When laitakarite (Bi$_4$Se$_3$) (space group R$\bar{3}$m, #166) (-3% strain applied along the [1$\bar{1}$00] axis) is calculated with GFN1-xTB (tight binding) (remark: without LO-TO splitting), the highest Γ-point phonon frequency is 193 1/cm.
When monoclinic Zn$_4$S$_2$SeTe (space group Pm, #6) (uniaxially strained by +1.6% along [100], zero transverse strain) is calculated with r2SCAN, the strain energy per atom is 2.296 meV/atom and the uniaxial stress (+ tensile, − compressive) is 2.020 GPa.
When Ta2WZrC4 (space group Cmmm) (on the lattice of Ta2WTiC4) is calculated with LAK, the calculated E$_g$ is 0.00 eV.
When monoclinic ZrS$_3$ (zirconium trisulphide) (space group P2$_1$/m, #11) is calculated with HSE06+D3, the mean separation ⟨d⟩ between zirconium and its 8 closest neighbors is 2.626 Å.
When orthorhombic InGaPSb (space group Pmm2, #25) is calculated with HSE06, the calculated E$_g$ is 0.55 eV.
When tetragonal Ga$_4$BAs$_5$ (space group I$\bar{4}$, #82) is calculated with r2SCAN, the atomic volume is 20.6 Å3/atom.
When rhombohedral MgZnSSe (space group R3m, #160) is calculated with PBEsol on HSE06 bands+SOC (remark: doubtful), the μ$_h$ in the basal plane at 300 K is 70.36 cm²/(V s), the μ$_h$,c (300 K) is 6.296 cm²/(V s), the mean μ$_p$ within the strained plane at T = 300 K is 38.33 cm²/(V s) and the mobility of holes along the normal to the strained plane at T = 300 K is 70.36 cm²/(V s).
We ran PET-OMAD-S+D3(BJ) (machine-learned potential) on orthorhombic hydrogen chloride (at a pressure of 1 GPa) and found that its lowest q = 0 optical phonon frequency ν$_{opt}$ (minus sign if imaginary) is 66.05 1/cm.
When tetragonal Ga$_2$SiTe (space group I$\bar{4}$2d, #122) (+2% strain applied along the [001] axis) is calculated with r2SCAN, the lowest q = 0 optical phonon frequency ν$_{opt}$ (minus sign if imaginary) is 65.69 1/cm.
We ran PET-OMAD-S (machine-learned potential) on rocksalt aluminium nitride (-1.6% strain applied along the [111] axis) and found that its strain energy per atom is 4.324 meV/atom and its uniaxial stress (+ tensile, − compressive) is -10.39 GPa.
We ran PBEsol on orthorhombic ordered AlP$_{0.75}$Sb$_{0.25}$ (space group Amm2, #38) (-2.4% strain applied along the [100] axis) and found that its lowest q = 0 optical phonon frequency ν$_{opt}$ (minus sign if imaginary) is 51.06 1/cm, its average lattice thermal conductivity at 300 K is 27.42 W/(m·K) and its average lattice thermal conductivity of the isotopically pure crystal at 300 K is 27.72 W/(m·K).
We ran BEEF-vdW on tetragonal ordered Mg$_{0.25}$Cd$_{0.25}$Zn$_{0.5}$ (space group I4/mmm, #139) (keeping the MgAuZn$_2$ lattice) and found that its lowest q = 0 optical phonon frequency ν$_{opt}$ (minus sign if imaginary) is 120.4 1/cm.
When cubic Ti (titanium) (space group Pm$\bar{3}$n, #223) is calculated with TM, the magnetic moment per atom is 0.65 μB per atom.
When RbGeSbI6 (space group P312) is calculated with SevenNet-0 (machine-learned potential), the lowest q = 0 optical phonon frequency ν$_{opt}$ (minus sign if imaginary) is 20.17 1/cm.
We ran r2SCAN on monoclinic Ti$_4$PAsBi$_2$ (space group P2/m, #10) (remark: without LO-TO splitting) and found that its highest Γ-point phonon frequency is 429 1/cm.
We ran HSE06 on cubic ZnNi$_2$Ga (space group Fm$\bar{3}$m, #225) and found that its atomic volume is 11.9 Å3/atom.
We ran optB88-vdW on Pd2In3 (space group P-3m1) (+1.2% uniaxial strain along [0001]) (remark: doubtful) and found that its strain energy per atom is 0.924 meV/atom.
When CsRb2At3 (space group P-3m1) (-0.5% biaxial strain in the (0001) plane) is calculated with MS0, the strain energy per atom is 0.109 meV/atom and the average in-plane stress (σ$_{xx}$ + σ$_{yy}$)/2 (tensile > 0) is -0.053 GPa.
We ran PET-MAD-S 1.6 (machine-learned potential) on tetragonal Zn$_2$LaPtGa (space group I4mm, #107) and found that its formation energy from the elements is -0.74 eV per atom.
We ran vdW-DF-cx on orthorhombic ordered RhCd$_{0.5}$Hg$_{1.5}$ (space group Cmmm, #65) (+1.5% strain applied along the [010] axis) and found that its near-Fermi-level density of states (DOS, window half-width ≈ 0.2 eV) is 0.390 states/eV per atom.
When orthorhombic V$_3$CN$_2$ (space group Immm, #71) is calculated with PBEsol+DMFT, the largest long-lived d-shell local moment in the paramagnetic state is 0.308 μB, the instantaneous d-shell moment (maximum over sites) is 1.756 μB and the quasi-particle mass in units of the bare band mass is 1.398.
We ran HSE06 on BaCaIrAgN (space group Imma) and found that its atomic volume is 22.6 Å3/atom.
When tetragonal Rb$_2$ZrClI$_5$ (space group I4mm, #107) is calculated with HSE06, the atomic volume is 43.7 Å3/atom.
We ran rMS-RPBEl on cubic Ta$_2$WCu (space group Fm$\bar{3}$m, #225) and found that its near-Fermi-level density of states (DOS, window half-width ≈ 0.2 eV) is 0.823 states/eV per atom and its mean magnitude of the group velocity on the Fermi surface is 3.493 10⁵ m/s.
We ran r2SCAN on tetragonal HfNi$_2$Si$_2$ (space group I4/mmm, #139) and found that its lowest q = 0 optical phonon frequency ν$_{opt}$ (minus sign if imaginary) is 138.9 1/cm.
When tetragonal Mn$_3$Co$_4$Si (space group I4/mmm, #139) is calculated with r²SCAN+rVV10, the near-Fermi-level density of states (DOS, window half-width ≈ 0.2 eV) is 0.507 states/eV per atom, the spin polarization ratio near the Fermi energy is 95.73 % and the highest spin magnetic moment among all atomic sites is 3.161 μB.
When orthorhombic La$_3$Y$_3$Li$_3$Mg$_2$Al (space group Imm2, #44) is calculated with PBEsol, the Debye temperature from elastic constants is 247.4 K.
We ran PBEsol on monoclinic HfZr$_2$N (space group C2, #5) (-1% strain applied along the [100] axis) and found that its lowest q = 0 optical phonon frequency ν$_{opt}$ (minus sign if imaginary) is 82.67 1/cm.
We ran HSE06 on cubic MgLu$_3$O (space group Pm$\bar{3}$m, #221) and found that its formation energy from the elements is -1.14 eV per atom.
We ran WC on tetragonal Y$_3$AgZn$_2$ (space group P4/mmm, #123) and found that its near-Fermi-level density of states (DOS, window half-width ≈ 0.4 eV) is 0.877 states/eV per atom.
We ran r²SCAN+D3(BJ)-ATM on epsilon1-Cu3Ge (space group Pmmn) (-1.5% uniaxial strain along [001]) and found that its calculated E$_g$ is 0.00 eV.
We ran PBEsol on ScTi5 (space group P-62m) and found that its formation energy from the elements is 0.03 eV per atom.